DFT results

Calculations on Li2CuN (Pnma) with r2SCAN yield an effective mass of electrons along the crystallographic a axis of 0.22 m_e, a c-axis electron effective mass of 0.29 m_e and an electron effective mass along the b axis of 0.41 m_e.

Calculations on BaCa5As4 (C2/m) with r2SCAN+rVV10 yield an incompressibility of 32 GPa.

With r2SCAN, we obtain for YMg3Co (P21/m) an incompressibility of 46 GPa.

Calculations on CsK2PuCl6 (R3) with r2SCAN+U yield an average atomic basin volume of cesium from Bader analysis of 39.8 Å3, an average atomic basin volume of potassium from Bader analysis of 22.1 Å3, an average atomic basin volume of plutonium from Bader analysis of 20.9 Å3 and an average atomic basin volume of chlorine from Bader analysis of 37.9 Å3.

Calculations on Ga2Sn3 (R-3c) with r2SCAN yield a density of states at the Fermi level with spin-orbit coupling of 0.54 per eV per atom.

With r2SCAN+rVV10, we obtain for β-Pb3(PO4)2 (R-3m) a valence-band hole effective mass within the ab plane of 1.8 m_e and a c-axis hole effective mass of 1.8 m_e.

With r2SCAN+rVV10, we obtain for La2SbSe (R-3m) an E_f of -1.9 eV atom⁻¹.

Calculations on Cr4SbSe8 (R-3m) with r2SCAN yield an average partial charge on chromium by Bader partitioning of 1.23 e, an average partial charge on antimony by Bader partitioning of 1.18 e and an average partial charge on selenium by Bader partitioning of -0.76 e.

With r2SCAN, we obtain for GaCr3S5 (P1) an average atomic basin volume of gallium from Bader analysis of 26.4 Å3, an average atomic basin volume of chromium from Bader analysis of 9.5 Å3 and an average atomic basin volume of sulfur from Bader analysis of 23.3 Å3.

With r2SCAN, we obtain for BaAl2TeO6 (C2/c) a convex hull distance ΔE_hull of 96 meV atom⁻¹, a cohesion energy of 5.46 eV atom⁻¹, a calculated density of 4.61 g cm⁻³ and a ΔH_f (incl. SOC) of -2.605 eV atom⁻¹.

With r2SCAN, we obtain for Y2RuGa (P4/mmm) a volume of 21 Å3/atom.

Calculations on Sr2MgPtO6 (Fm-3m) with r2SCAN (remark: With all its spins parallel, the crystal lies 15 meV per spin above this order in r2SCAN, which is far more than in the model. So its spins don't follow the model, and none of these values can be relied on) yield an average on-site plus induced spin moment μ_s per Pt of 1.61 Bohr magnetons.

Calculations on CsAgPdCl6 (P312) with r2SCAN+rVV10 shifted to the HSE06 gap yield a threshold energy for direct absorption of 10 per micrometer of 1.85 eV and a photovoltaic efficiency limit of a 0.5 μm film from direct optical transitions of 14.9 %.

Calculations on BaZn2Al6 (P4/mmm) with r2SCAN yield a plasma frequency ω_p of 6.97 eV, a root-mean-square Fermi velocity of 10.8 ×10⁵ m/s, a ρλ of 12.0 ×10⁻¹⁶ Ω m², a minimum plasma energy ħω_p of 3.74 eV, a maximum plasma energy ħω_p of 8.12 eV and a best-axis ρλ of 9.27 ×10⁻¹⁶ Ω m².

Calculations on YZrPt2 (Amm2) with r2SCAN yield a stiffness matrix element C44 of 22.3 GPa, a stiffness matrix element C55 of 51.3 GPa and a stiffness matrix element C66 of 66.3 GPa.

Calculations on CaLaCuTe2Se (Cmcm) with r2SCAN + SOC yield a VB spin splitting of 0.00 meV, a spin-splitting parameter α of the valence band of 0.00 eV Å, a conduction-band spin splitting of 0.00 meV and a k-linear conduction-band spin-splitting coefficient of 0.00 eV Å.

With r2SCAN, we obtain for Sc2Cu3Ga (R-3m) a real part of the dielectric constant at a wavelength of 633 nm of -5.2 and an ε_2 at 633 nm of 12.

Calculations on Cs2KHfOF5 (I4mm) with r2SCAN yield a first-neighbor distance r(Hf–O) of 1.87 angstrom, a first-neighbor distance r(Hf–F) of 2.05 angstrom, a first-neighbor distance r(K–F) of 2.58 angstrom and a first-neighbor distance r(Cs–F) of 3.22 angstrom.

Calculations on YRh2Sn (Fm-3m) with r2SCAN + SOC yield a μ_orb of Rh (spins ∥ a) of 0.025 Bohr magnetons.

Calculations on La6As3TeS2 (C2/m) with r2SCAN+rVV10 yield an average partial charge on lanthanum by Bader partitioning of 1.61 e, an average partial charge on arsenic by Bader partitioning of -1.78 e, an average partial charge on tellurium by Bader partitioning of -1.35 e and an average partial charge on sulfur by Bader partitioning of -1.50 e.

With HSE06, we obtain for lacunar spinel AlMo4S8 (F-43m) a calculated electronic band gap of 1.0 eV.

With r2SCAN shifted to the HSE06 gap, we obtain for Na3Tb3ZrS8 (R-3m) a n(E ⊥ c) at 589 nm of 2.52 and a RI at 589 nm (along c) of 2.28.

With r2SCAN, we obtain for La2Pd3AuGa4 (P-4m2) a number of electrons in occupied 5d states per La atom of 2.0, a mean energy of the filled lanthanum 5d states measured from the Fermi level of -2.41 eV, a number of electrons in occupied 4f states per La atom of 0.2, a mean energy of the filled lanthanum 4f states measured from the Fermi level of -1.80 eV, a number of electrons in occupied 4d states per Pd atom of 9.2 and a mean energy of the filled palladium 4d states measured from the Fermi level of -3.38 eV.

Calculations on Hf3ZrSn2C2 (P3m1) with r2SCAN yield a Hf 5d PDOS at E_F (states/eV/Hf atom) of 0.50, a Zr 4d PDOS at E_F (states/eV/Zr atom) of 0.65, a Sn 5s PDOS at E_F (states/eV/Sn atom) of 0.023, a Sn 5p PDOS at E_F (states/eV/Sn atom) of 0.22 and a C 2p PDOS at E_F (states/eV/C atom) of 0.061.